Computed values

Calculations on the gas-phase dissociative electron attachment e⁻ + NMe2 → NMe + CH3⁻ (parent molecule: dimethylaminyl radical) with CCSD(T)//ωB97X-D3(BJ) (remark: not checked against measurements) yield a thermochemical onset at 0 K of 2.98 eV.

With CCSD(T)//ωB97X-D3(BJ), we obtain for the gas-phase dissociative electron attachment e⁻ + WCpH2 → WH2⁻ + Cp (remark: not checked against measurements; a ground state's spin is unsure) a thermochemical onset at 0 K of 3.49 eV.

With ωB97M-V//ωB97X-D3(BJ), we obtain for the electron-induced loss of a singly charged oxygen cation from gas-phase VOCl₂ leaving neutral VCl₂ and 2 free electrons (remark: not checked against measurements) a thermochemical onset at 0 K of 19.25 eV.

With PBE0-D3(BJ)//ωB97X-D3(BJ), we obtain for the gas-phase dissociative electron attachment e⁻ + (CF3)2CHOH → CF3CH(CF2)OH + F⁻ (parent molecule: hexafluoroisopropanol) (remark: not checked against measurements) a thermochemical onset at 0 K of 1.94 eV.